DFT results

At the r²SCAN+U level, Cr1 F5 Y1 [P2$_1$/c, #14] shows a m$_e$* of 4.30 m₀.